Relaxed structures from a DFT study of Al substituting for Cu at the coincidence interface of Al-terminated θ-CuAl2(001) with N-terminated WC-type TaN(0001)

They can include metastable forms and reference structures, such as a clean host or a free molecule. Learned potentials proposed many of the starting structures, and made any amorphous part.

A slab (Al70Cu35N60Ta45), relaxed in r2SCAN with the first 48 atoms held:
210
Lattice="6.0007 6.0007 0 -12.0015 6.0007 0 0 0 35.67" pbc="T T F"
Ta 0.441 1.294 13.439
Ta 2.414 3.296 13.401
Ta -6.003 5.741 13.444
Ta -8.792 6.501 13.379
Ta -3.972 7.672 13.428
Ta -4.737 10.483 13.443
Ta -2.379 2.1 13.466
Ta -5.167 2.895 13.484
Ta -0.363 4.107 13.478
Ta -3.17 4.881 13.535
Ta 4.445 5.267 13.467
Ta 1.62 6.073 13.479
Ta -1.151 6.881 13.515
Ta -6.811 8.509 13.485
Ta -2.006 9.705 13.464
N 0.851 2.896 14.829
N -1.916 3.66 14.823
N -4.884 4.519 14.79
N -7.643 5.353 14.808
N 0.045 5.705 14.819
N -10.351 6.089 14.806
N -2.757 6.54 14.824
N -5.588 7.357 14.766
N 2.057 7.645 14.844
N -8.462 8.091 14.787
N -3.585 9.213 14.848
N -1.157 0.886 14.882
N 2.834 4.846 14.869
N -6.291 10.122 14.871
N -0.752 8.518 15.038
Al -6.489 4.3 15.822
Al -5.239 8.851 15.843
Al -0.708 2.571 15.868
Al 3.184 6.413 15.864
Al -8.789 6.513 15.942
Al -2.411 8.03 15.896
Al -5.866 11.696 15.854
Al 2.431 3.262 15.98
Cu -4.394 6.072 15.993
Al 0.871 7.958 16.275
Cu -2.256 4.601 16.615
Al 0.235 5.35 16.665
Al -6.303 6.619 17.544
Al -4.516 4.263 17.617
Cu -1.063 0.654 17.703
Cu -2.762 2.56 17.84
Cu -3.429 9.233 17.809
Cu -8.434 8.206 17.868
N -1.25 0.968 6.515
N 0.751 2.969 6.51
N -2.046 3.766 6.535
N -4.841 4.563 6.535
N 2.753 4.971 6.513
N -7.643 5.363 6.508
N -0.045 5.766 6.534
N -10.449 6.167 6.499
N -2.842 6.563 6.536
N -5.645 7.365 6.513
N 1.955 7.767 6.534
N -8.447 8.169 6.498
N -0.841 8.562 6.533
N -3.644 9.365 6.512
N -6.45 10.17 6.506
Ta 0.403 1.316 7.564
Ta -2.394 2.115 7.592
Ta -5.192 2.912 7.6
Ta 2.405 3.318 7.561
Ta -0.393 4.114 7.589
Ta -3.191 4.912 7.605
Ta 4.405 5.317 7.573
Ta -5.994 5.714 7.578
Ta 1.607 6.115 7.591
Ta -8.796 6.516 7.553
Ta -1.191 6.912 7.603
Ta -3.994 7.715 7.579
Ta -6.795 8.516 7.566
Ta -1.993 9.714 7.578
Ta -4.796 10.516 7.564
N -1.177 0.893 9.141
N 0.822 2.896 9.135
N 2.827 4.899 9.139
N -7.568 5.285 9.136
N -10.377 6.09 9.124
N -5.571 7.291 9.14
N -8.372 8.095 9.124
N -3.567 9.287 9.14
N -6.373 10.093 9.134
N -1.975 3.694 9.162
N -4.768 4.488 9.164
N 0.027 5.695 9.161
N -2.765 6.486 9.165
N 2.027 7.694 9.161
N -0.768 8.487 9.162
Ta 0.423 1.292 10.541
Ta 2.426 3.294 10.534
Ta -8.775 6.49 10.525
Ta -6.774 8.494 10.546
Ta -4.773 10.489 10.542
Ta -2.374 2.093 10.571
Ta -5.172 2.892 10.581
Ta -0.375 4.093 10.568
Ta -3.172 4.889 10.589
Ta 4.429 5.293 10.554
Ta -5.972 5.692 10.555
Ta 1.628 6.094 10.569
Ta -1.17 6.891 10.585
Ta -3.97 7.686 10.554
Ta -1.968 9.687 10.557
N -1.175 0.89 11.993
N 0.82 2.891 11.977
N -1.98 3.698 12.025
N -4.779 4.498 12.026
N 2.835 4.899 11.992
N -7.58 5.293 11.98
N 0.025 5.701 12.018
N -10.387 6.095 11.968
N -2.764 6.479 12.026
N -5.591 7.309 11.982
N 2.022 7.699 12.018
N -8.379 8.103 11.964
N -0.774 8.499 12.023
N -3.571 9.29 11.986
N -6.373 10.095 11.997
Cu -10.686 7.282 17.709
Cu 2.179 6.391 18.099
Cu -0.368 3.377 18.167
Cu -6.944 3.887 18.207
Cu -3.79 6.683 18.223
Cu -6.066 9.11 18.201
Al -8.812 5.531 18.537
Al 3.872 4.599 18.92
Al -2.312 4.732 19.202
Al -1.675 7.639 19.166
Al -5.511 11.447 19.37
Al 0.308 5.636 19.53
Al 1.747 2.903 19.646
Al -4.385 2.506 19.716
Al -1.497 1.473 19.809
Al -5.591 5.439 19.807
Al -7.343 7.449 19.913
Al -4.359 8.593 19.921
Cu -6.521 3.321 20.642
Cu -0.52 3.553 20.635
Cu 2.441 6.325 20.627
Cu -9.587 6.582 20.631
Cu -3.487 6.388 20.658
Cu -6.482 9.535 20.742
Al -7.617 5.401 21.807
Al 4.494 5.485 21.844
Al 0.414 1.44 21.877
Al -2.652 2.514 21.939
Al -1.495 5.512 21.889
Al -2.548 8.466 21.9
Al -4.467 10.467 21.942
Al -4.5 4.336 21.974
Al 1.473 4.444 22
Al -5.642 7.348 22.001
Al 0.417 7.37 21.964
Al -8.623 8.536 22.065
Cu -0.574 3.482 23.045
Cu -3.553 6.434 23.047
Cu -6.567 3.43 23.086
Cu -9.597 6.463 23.22
Cu 2.419 6.451 23.167
Cu -6.533 9.441 23.25
Al -1.593 1.529 24.127
Al -8.605 4.369 24.185
Al -2.635 4.38 24.202
Al 3.397 4.42 24.166
Al -5.6 5.45 24.217
Al -4.519 8.424 24.227
Al -5.74 11.581 24.156
Al 1.438 2.573 24.296
Al 0.34 5.5 24.297
Al -1.552 7.384 24.254
Al -4.598 2.43 24.385
Al -7.511 7.34 24.353
Cu -0.55 3.414 25.515
Cu -3.511 6.47 25.504
Cu -0.645 9.291 25.56
Al -9.781 6.408 25.797
Al 2.618 6.381 25.892
Al -6.59 9.54 25.892
Cu -2.778 2.799 26.344
Cu -5.669 7.132 26.311
Al -3.004 8.818 26.345
Al -0.599 0.944 26.444
Al -7.422 5.357 26.513
Cu 3.073 4.098 26.592
Al -4.696 4.494 26.58
Al -1.777 5.283 26.634
Cu 0.69 5.151 26.784
Cu 1.351 2.477 26.915
Cu -8.012 7.715 26.928
Cu 1.001 7.892 27.057
Al -4.834 10.714 27.563
Al -0.639 3.387 28.16
Al -3.436 6.782 28.172
Al -0.85 9.147 28.194
Al 4.667 4.983 28.391
Al -5.944 8.447 28.535
Al -2.604 1.418 28.563
Al -0.426 6.418 28.652
Cu -3.308 9.237 28.686
Al -3.367 3.969 28.799
Al -5.872 5.693 28.841
Al 0.545 1.025 28.889
Al 1.979 5.087 28.878
Al -8.722 5.85 28.874
Al -8.957 8.689 28.957

A slab (Al71Cu34N60Ta45), relaxed in r2SCAN with the first 48 atoms held:
210
Lattice="6.0007 6.0007 0 -12.0015 6.0007 0 0 0 35.67" pbc="T T F"
Ta 0.441 1.294 13.439
Ta 2.414 3.296 13.401
Ta -6.003 5.741 13.444
Ta -8.792 6.501 13.379
Ta -3.972 7.672 13.428
Ta -4.737 10.483 13.443
Ta -2.379 2.1 13.466
Ta -5.167 2.895 13.484
Ta -0.363 4.107 13.478
Ta -3.17 4.881 13.535
Ta 4.445 5.267 13.467
Ta 1.62 6.073 13.479
Ta -1.151 6.881 13.515
Ta -6.811 8.509 13.485
Ta -2.006 9.705 13.464
N 0.851 2.896 14.829
N -1.916 3.66 14.823
N -4.884 4.519 14.79
N -7.643 5.353 14.808
N 0.045 5.705 14.819
N -10.351 6.089 14.806
N -2.757 6.54 14.824
N -5.588 7.357 14.766
N 2.057 7.645 14.844
N -8.462 8.091 14.787
N -3.585 9.213 14.848
N -1.157 0.886 14.882
N 2.834 4.846 14.869
N -6.291 10.122 14.871
N -0.752 8.518 15.038
Al -6.489 4.3 15.822
Al -5.239 8.851 15.843
Al -0.708 2.571 15.868
Al 3.184 6.413 15.864
Al -8.789 6.513 15.942
Al -2.411 8.03 15.896
Al -5.866 11.696 15.854
Al 2.431 3.262 15.98
Cu -4.394 6.072 15.993
Al 0.871 7.958 16.275
Cu -2.256 4.601 16.615
Al 0.235 5.35 16.665
Al -6.303 6.619 17.544
Al -4.516 4.263 17.617
Cu -1.063 0.654 17.703
Cu -2.762 2.56 17.84
Cu -3.429 9.233 17.809
Cu -8.434 8.206 17.868
N -1.25 0.968 6.515
N 0.751 2.969 6.51
N -2.046 3.766 6.535
N -4.841 4.563 6.535
N 2.753 4.971 6.513
N -7.643 5.362 6.508
N -0.045 5.766 6.534
N -10.449 6.167 6.499
N -2.842 6.562 6.536
N -5.645 7.365 6.512
N 1.955 7.767 6.533
N -8.447 8.169 6.498
N -0.841 8.562 6.533
N -3.644 9.365 6.512
N -6.45 10.17 6.506
Ta 0.403 1.316 7.564
Ta -2.394 2.114 7.592
Ta -5.192 2.912 7.6
Ta 2.405 3.318 7.561
Ta -0.393 4.114 7.589
Ta -3.191 4.912 7.605
Ta 4.405 5.317 7.573
Ta -5.994 5.714 7.578
Ta 1.607 6.115 7.591
Ta -8.796 6.516 7.553
Ta -1.191 6.912 7.602
Ta -3.994 7.715 7.578
Ta -6.795 8.516 7.566
Ta -1.993 9.714 7.578
Ta -4.796 10.516 7.564
N -1.177 0.893 9.141
N 0.822 2.896 9.135
N 2.827 4.899 9.139
N -7.568 5.285 9.136
N -10.377 6.09 9.124
N -5.57 7.291 9.14
N -8.372 8.095 9.124
N -3.567 9.287 9.14
N -6.373 10.092 9.134
N -1.975 3.694 9.162
N -4.768 4.488 9.163
N 0.027 5.695 9.161
N -2.766 6.486 9.165
N 2.027 7.694 9.161
N -0.768 8.487 9.162
Ta 0.423 1.292 10.541
Ta 2.426 3.294 10.534
Ta -8.775 6.49 10.525
Ta -6.774 8.494 10.546
Ta -4.773 10.489 10.542
Ta -2.374 2.093 10.57
Ta -5.172 2.892 10.581
Ta -0.375 4.093 10.568
Ta -3.172 4.889 10.588
Ta 4.429 5.293 10.554
Ta -5.972 5.692 10.555
Ta 1.628 6.094 10.569
Ta -1.17 6.891 10.585
Ta -3.97 7.686 10.554
Ta -1.968 9.687 10.557
N -1.175 0.89 11.993
N 0.82 2.891 11.978
N -1.98 3.698 12.025
N -4.779 4.498 12.026
N 2.835 4.899 11.992
N -7.58 5.293 11.98
N 0.025 5.701 12.019
N -10.387 6.095 11.968
N -2.763 6.479 12.026
N -5.59 7.309 11.982
N 2.022 7.7 12.018
N -8.379 8.103 11.964
N -0.774 8.499 12.023
N -3.571 9.29 11.986
N -6.374 10.095 11.997
Cu -10.684 7.283 17.733
Cu 2.158 6.399 18.081
Cu -0.394 3.393 18.164
Cu -6.93 3.859 18.211
Cu -3.796 6.684 18.242
Cu -6.061 9.1 18.195
Al -8.78 5.523 18.517
Al 3.882 4.614 18.905
Al -2.356 4.719 19.239
Al -1.694 7.647 19.209
Al -5.49 11.424 19.325
Al 0.274 5.661 19.514
Al 1.732 2.968 19.599
Al -4.439 2.511 19.694
Al -1.481 1.479 19.808
Al -5.582 5.435 19.806
Al -7.301 7.451 19.9
Al -4.36 8.601 19.931
Cu -9.587 6.629 20.547
Cu -0.531 3.575 20.632
Cu 2.428 6.332 20.586
Cu -6.552 3.358 20.673
Cu -3.51 6.401 20.712
Cu -6.488 9.556 20.719
Al -7.609 5.452 21.826
Al 4.498 5.507 21.823
Al 0.43 1.475 21.857
Al -2.67 2.557 21.895
Al -1.513 5.532 21.898
Al 0.392 7.401 21.943
Al -2.563 8.483 21.942
Al -4.47 10.478 21.921
Al -4.528 4.375 22.017
Al 1.476 4.435 21.975
Al -5.645 7.383 22.033
Al -8.61 8.553 22.01
Cu -0.558 3.503 23.041
Cu -6.603 3.464 23.123
Cu 2.418 6.447 23.094
Cu -9.585 6.479 23.114
Cu -3.552 6.469 23.113
Cu -6.531 9.484 23.241
Al -1.566 1.53 24.028
Al 3.354 4.345 24.106
Al -5.685 11.626 24.116
Al -2.626 4.41 24.196
Al -8.621 4.475 24.216
Al 0.305 5.55 24.222
Al -4.507 8.51 24.238
Al -4.599 2.497 24.262
Al -5.64 5.505 24.286
Al -7.606 7.413 24.321
Al 1.445 2.417 24.385
Al -1.577 7.454 24.376
Cu -0.564 3.472 25.513
Cu -6.704 3.402 25.635
Cu -3.59 6.532 25.564
Al 2.637 6.359 25.696
Al -6.543 9.741 25.976
Cu -2.804 2.701 26.163
Al -10.062 5.981 26.248
Cu -5.801 7.342 26.223
Al -0.714 0.894 26.378
Cu 2.956 4.11 26.543
Al -3.19 9.158 26.476
Al -7.41 5.483 26.619
Cu 0.903 7.777 26.637
Al -4.715 4.497 26.676
Al -2.046 5.101 26.749
Cu -8.301 7.791 26.722
Cu 1.202 2.397 26.927
Al 0.64 5.112 26.914
Cu -1.509 7.477 27.152
Al -3.859 6.949 28.093
Al -0.959 3.079 28.181
Al 4.559 5.108 28.319
Al -4.769 10.222 28.33
Al -3.253 1.653 28.459
Al -6.501 8.194 28.54
Al 0.079 8.843 28.69
Al 0.621 0.84 28.794
Al 2.809 2.889 28.868
Al -8.681 6.218 28.879
Al -6 5.488 29.037
Al -3.348 4.326 29.109
Al -0.905 5.904 29.069
Al 1.871 5.285 29.263

A slab (Al70Cu35N60Ta45), relaxed in r2SCAN with the first 48 atoms held:
210
Lattice="6.0007 6.0007 0 -12.0015 6.0007 0 0 0 35.67" pbc="T T F"
Ta 0.441 1.294 13.439
Ta 2.414 3.296 13.401
Ta -6.003 5.741 13.444
Ta -8.792 6.501 13.379
Ta -3.972 7.672 13.428
Ta -4.737 10.483 13.443
Ta -2.379 2.1 13.466
Ta -5.167 2.895 13.484
Ta -0.363 4.107 13.478
Ta -3.17 4.881 13.535
Ta 4.445 5.267 13.467
Ta 1.62 6.073 13.479
Ta -1.151 6.881 13.515
Ta -6.811 8.509 13.485
Ta -2.006 9.705 13.464
N 0.851 2.896 14.829
N -1.916 3.66 14.823
N -4.884 4.519 14.79
N -7.643 5.353 14.808
N 0.045 5.705 14.819
N -10.351 6.089 14.806
N -2.757 6.54 14.824
N -5.588 7.357 14.766
N 2.057 7.645 14.844
N -8.462 8.091 14.787
N -3.585 9.213 14.848
N -1.157 0.886 14.882
N 2.834 4.846 14.869
N -6.291 10.122 14.871
N -0.752 8.518 15.038
Al -6.489 4.3 15.822
Al -5.239 8.851 15.843
Al -0.708 2.571 15.868
Al 3.184 6.413 15.864
Al -8.789 6.513 15.942
Al -2.411 8.03 15.896
Al -5.866 11.696 15.854
Al 2.431 3.262 15.98
Cu -4.394 6.072 15.993
Al 0.871 7.958 16.275
Cu -2.256 4.601 16.615
Al 0.235 5.35 16.665
Al -6.303 6.619 17.544
Al -4.516 4.263 17.617
Cu -1.063 0.654 17.703
Cu -2.762 2.56 17.84
Cu -3.429 9.233 17.809
Cu -8.434 8.206 17.868
N -1.25 0.968 6.515
N 0.751 2.969 6.51
N -2.046 3.766 6.535
N -4.841 4.563 6.535
N 2.753 4.971 6.513
N -7.643 5.363 6.508
N -0.045 5.766 6.534
N -10.449 6.167 6.499
N -2.842 6.563 6.536
N -5.645 7.365 6.512
N 1.955 7.767 6.533
N -8.447 8.169 6.498
N -0.841 8.562 6.533
N -3.644 9.365 6.512
N -6.45 10.17 6.506
Ta 0.403 1.316 7.564
Ta -2.394 2.114 7.592
Ta -5.192 2.912 7.6
Ta 2.405 3.318 7.561
Ta -0.393 4.114 7.589
Ta -3.191 4.912 7.605
Ta 4.405 5.317 7.573
Ta -5.994 5.714 7.578
Ta 1.607 6.115 7.591
Ta -8.796 6.516 7.553
Ta -1.191 6.912 7.602
Ta -3.994 7.715 7.578
Ta -6.795 8.516 7.566
Ta -1.993 9.714 7.578
Ta -4.796 10.516 7.564
N -1.177 0.893 9.141
N 0.822 2.896 9.135
N 2.827 4.899 9.139
N -7.568 5.285 9.136
N -10.377 6.09 9.124
N -5.57 7.291 9.14
N -8.372 8.095 9.124
N -3.567 9.287 9.14
N -6.373 10.092 9.134
N -1.975 3.694 9.162
N -4.768 4.488 9.163
N 0.027 5.695 9.161
N -2.766 6.486 9.165
N 2.027 7.694 9.161
N -0.768 8.487 9.162
Ta 0.423 1.292 10.541
Ta 2.426 3.294 10.535
Ta -8.775 6.49 10.525
Ta -6.774 8.494 10.546
Ta -4.773 10.489 10.542
Ta -2.374 2.093 10.57
Ta -5.172 2.892 10.581
Ta -0.375 4.093 10.568
Ta -3.172 4.889 10.588
Ta 4.429 5.293 10.554
Ta -5.972 5.692 10.555
Ta 1.628 6.094 10.569
Ta -1.17 6.891 10.585
Ta -3.97 7.686 10.554
Ta -1.968 9.687 10.557
N -1.175 0.89 11.993
N 0.82 2.891 11.978
N -1.98 3.698 12.025
N -4.779 4.498 12.026
N 2.835 4.899 11.992
N -7.58 5.293 11.98
N 0.025 5.701 12.019
N -10.387 6.095 11.968
N -2.763 6.479 12.026
N -5.59 7.309 11.982
N 2.022 7.699 12.018
N -8.379 8.103 11.964
N -0.774 8.499 12.023
N -3.571 9.29 11.986
N -6.373 10.095 11.997
Cu -10.682 7.287 17.738
Cu 2.159 6.397 18.085
Cu -0.39 3.392 18.163
Cu -6.928 3.856 18.213
Cu -3.8 6.687 18.241
Cu -6.058 9.098 18.195
Al -8.776 5.523 18.516
Al 3.888 4.616 18.897
Al -2.348 4.728 19.23
Al -1.695 7.645 19.204
Al -5.486 11.421 19.317
Al 0.278 5.657 19.526
Al 1.735 2.984 19.602
Al -4.431 2.508 19.699
Al -1.487 1.472 19.809
Al -5.58 5.437 19.806
Al -7.3 7.454 19.9
Al -4.36 8.601 19.931
Cu -9.59 6.638 20.539
Cu -0.536 3.569 20.625
Cu 2.426 6.329 20.595
Cu -6.546 3.35 20.67
Cu -3.504 6.399 20.707
Cu -6.487 9.558 20.717
Al -7.612 5.446 21.805
Al 4.494 5.51 21.825
Al 0.426 1.47 21.86
Al -2.671 2.539 21.903
Al -1.506 5.523 21.901
Al -2.563 8.481 21.939
Al -4.471 10.481 21.925
Al -4.522 4.367 22.012
Al 1.464 4.442 21.989
Al -5.646 7.378 22.031
Al 0.388 7.387 21.959
Al -8.612 8.568 22.016
Cu -0.564 3.484 23.03
Cu -6.596 3.459 23.108
Cu -9.583 6.487 23.108
Cu -3.55 6.463 23.106
Cu 2.399 6.451 23.116
Cu -6.529 9.486 23.236
Al -1.598 1.515 24.053
Al 3.374 4.399 24.111
Al -5.689 11.635 24.122
Al -2.637 4.379 24.169
Al -8.607 4.487 24.198
Al -4.498 8.519 24.221
Al -4.616 2.465 24.302
Al -5.632 5.493 24.288
Al 0.319 5.495 24.278
Al -7.594 7.407 24.312
Al 1.479 2.453 24.362
Al -1.57 7.448 24.368
Cu -0.549 3.415 25.492
Cu -3.593 6.534 25.545
Cu -6.687 3.419 25.595
Al 2.575 6.333 25.818
Al -6.567 9.748 25.975
Cu -2.805 2.727 26.158
Cu -5.787 7.364 26.206
Al -10.053 5.955 26.25
Al -0.735 0.92 26.401
Cu 2.894 4.062 26.503
Al -3.195 9.197 26.458
Al -7.372 5.474 26.625
Al -4.687 4.492 26.688
Al -1.942 5.173 26.653
Cu -8.272 7.769 26.723
Cu 0.92 7.837 26.738
Cu 0.53 5.216 26.8
Cu 1.243 2.33 26.891
Cu -1.494 7.561 27.107
Al -0.769 3.245 28.114
Al -3.812 6.966 28.059
Al 4.562 5.102 28.304
Al -4.773 10.24 28.354
Al -3.026 1.71 28.47
Al -6.474 8.185 28.538
Al 0.61 0.867 28.799
Al 1.875 5.325 28.841
Al 2.831 2.873 28.854
Al -8.662 6.199 28.873
Al 0.266 8.826 28.866
Al -5.928 5.487 29.036
Al -0.785 6.037 28.952
Al -3.208 4.379 29.066

A slab (Al71Cu34N60Ta45), relaxed in r2SCAN with the first 48 atoms held:
210
Lattice="6.0007 6.0007 0 -12.0015 6.0007 0 0 0 35.67" pbc="T T F"
Ta 0.441 1.294 13.439
Ta 2.414 3.296 13.401
Ta -6.003 5.741 13.444
Ta -8.792 6.501 13.379
Ta -3.972 7.672 13.428
Ta -4.737 10.483 13.443
Ta -2.379 2.1 13.466
Ta -5.167 2.895 13.484
Ta -0.363 4.107 13.478
Ta -3.17 4.881 13.535
Ta 4.445 5.267 13.467
Ta 1.62 6.073 13.479
Ta -1.151 6.881 13.515
Ta -6.811 8.509 13.485
Ta -2.006 9.705 13.464
N 0.851 2.896 14.829
N -1.916 3.66 14.823
N -4.884 4.519 14.79
N -7.643 5.353 14.808
N 0.045 5.705 14.819
N -10.351 6.089 14.806
N -2.757 6.54 14.824
N -5.588 7.357 14.766
N 2.057 7.645 14.844
N -8.462 8.091 14.787
N -3.585 9.213 14.848
N -1.157 0.886 14.882
N 2.834 4.846 14.869
N -6.291 10.122 14.871
N -0.752 8.518 15.038
Al -6.489 4.3 15.822
Al -5.239 8.851 15.843
Al -0.708 2.571 15.868
Al 3.184 6.413 15.864
Al -8.789 6.513 15.942
Al -2.411 8.03 15.896
Al -5.866 11.696 15.854
Al 2.431 3.262 15.98
Cu -4.394 6.072 15.993
Al 0.871 7.958 16.275
Cu -2.256 4.601 16.615
Al 0.235 5.35 16.665
Al -6.303 6.619 17.544
Al -4.516 4.263 17.617
Cu -1.063 0.654 17.703
Cu -2.762 2.56 17.84
Cu -3.429 9.233 17.809
Cu -8.434 8.206 17.868
N -1.25 0.968 6.514
N 0.751 2.969 6.51
N -2.046 3.766 6.535
N -4.841 4.563 6.534
N 2.753 4.971 6.513
N -7.643 5.362 6.508
N -0.045 5.766 6.534
N -10.449 6.167 6.498
N -2.842 6.562 6.536
N -5.645 7.365 6.512
N 1.955 7.767 6.533
N -8.447 8.169 6.498
N -0.841 8.562 6.533
N -3.644 9.365 6.512
N -6.45 10.17 6.506
Ta 0.403 1.316 7.564
Ta -2.394 2.114 7.592
Ta -5.192 2.912 7.6
Ta 2.405 3.317 7.561
Ta -0.393 4.114 7.589
Ta -3.191 4.912 7.605
Ta 4.405 5.317 7.573
Ta -5.994 5.714 7.578
Ta 1.607 6.115 7.59
Ta -8.796 6.516 7.553
Ta -1.191 6.912 7.602
Ta -3.994 7.715 7.578
Ta -6.795 8.516 7.566
Ta -1.993 9.714 7.578
Ta -4.796 10.516 7.564
N -1.177 0.893 9.141
N 0.822 2.896 9.135
N 2.827 4.899 9.139
N -7.568 5.285 9.136
N -10.377 6.09 9.124
N -5.571 7.29 9.14
N -8.372 8.095 9.124
N -3.567 9.287 9.14
N -6.373 10.092 9.133
N -1.975 3.694 9.162
N -4.768 4.488 9.163
N 0.027 5.695 9.161
N -2.765 6.486 9.165
N 2.027 7.694 9.161
N -0.768 8.487 9.161
Ta 0.423 1.292 10.541
Ta 2.426 3.294 10.534
Ta -8.775 6.49 10.524
Ta -6.774 8.494 10.546
Ta -4.773 10.489 10.542
Ta -2.374 2.093 10.57
Ta -5.172 2.892 10.581
Ta -0.375 4.093 10.568
Ta -3.172 4.889 10.588
Ta 4.429 5.293 10.554
Ta -5.972 5.692 10.555
Ta 1.628 6.094 10.569
Ta -1.17 6.891 10.585
Ta -3.97 7.686 10.554
Ta -1.968 9.687 10.557
N -1.175 0.89 11.993
N 0.82 2.891 11.978
N -1.98 3.698 12.025
N -4.779 4.498 12.026
N 2.835 4.899 11.992
N -7.58 5.293 11.98
N 0.025 5.701 12.019
N -10.387 6.095 11.968
N -2.764 6.479 12.026
N -5.59 7.309 11.982
N 2.022 7.7 12.018
N -8.379 8.102 11.964
N -0.774 8.499 12.023
N -3.571 9.29 11.986
N -6.373 10.095 11.997
Cu -10.678 7.257 17.723
Cu 2.155 6.404 18.073
Cu -0.389 3.383 18.169
Cu -6.936 3.856 18.211
Cu -6.065 9.089 18.201
Cu -3.806 6.683 18.256
Al -8.787 5.521 18.534
Al 3.864 4.606 18.913
Al -2.341 4.743 19.222
Al -1.697 7.637 19.217
Al -5.495 11.408 19.328
Al 0.295 5.632 19.505
Al 1.731 2.915 19.607
Al -4.432 2.542 19.697
Al -1.48 1.485 19.808
Al -5.575 5.433 19.815
Al -7.321 7.446 19.914
Al -4.368 8.595 19.934
Cu -0.541 3.575 20.635
Cu 2.419 6.375 20.57
Cu -9.596 6.6 20.59
Cu -6.551 3.345 20.664
Cu -3.504 6.405 20.738
Cu -6.496 9.539 20.736
Al -7.627 5.426 21.775
Al 4.475 5.512 21.774
Al 0.421 1.465 21.871
Al -2.664 2.583 21.9
Al 1.467 4.457 21.915
Al -1.51 5.529 21.924
Al 0.387 7.396 21.934
Al -2.568 8.479 21.939
Al -4.48 10.475 21.924
Al -4.515 4.392 22.018
Al -8.644 8.53 22.037
Al -5.652 7.371 22.057
Cu -6.57 3.451 23.103
Cu -0.557 3.492 23.052
Cu 2.406 6.495 23.071
Cu -9.601 6.455 23.206
Cu -3.556 6.477 23.169
Cu -6.569 9.468 23.248
Al 3.285 4.442 24.036
Al -5.814 11.65 24.041
Al -1.647 1.589 24.088
Al -8.572 4.407 24.146
Al 0.381 5.472 24.184
Al -4.578 2.498 24.297
Al 1.45 2.491 24.346
Al -2.583 4.432 24.259
Al -5.634 5.522 24.264
Al -1.548 7.433 24.311
Al -4.537 8.526 24.306
Al -7.571 7.401 24.372
Cu -6.642 3.428 25.568
Cu -0.484 3.449 25.594
Cu -3.568 6.571 25.654
Al 2.54 6.403 25.828
Al -9.868 6.048 25.865
Al -6.807 9.82 25.852
Cu -2.804 2.699 26.131
Al -0.702 0.841 26.359
Cu 2.592 4.086 26.405
Al -7.286 5.589 26.547
Al -3.091 9.25 26.549
Al -4.635 4.48 26.552
Cu 0.35 5.607 26.622
Cu 1.283 2.087 26.849
Al -5.501 7.681 26.837
Cu -8.219 7.893 26.778
Al -2.007 4.931 26.926
Cu -1.451 7.433 26.862
Cu 1.103 7.928 27.344
Al -5.079 10.26 28.025
Al -6.675 3.433 28.216
Al -0.124 3.599 28.264
Al 4.374 5.055 28.269
Al -3.44 6.608 28.343
Al -2.392 1.753 28.518
Al 1.829 5.646 28.642
Al -9.049 6.221 28.601
Al 2.51 2.995 28.837
Al 0.306 0.939 28.876
Al -0.703 6.345 28.947
Al -3.904 3.889 29.028
Al -5.988 5.888 29.02
Al -6.928 8.375 29.051
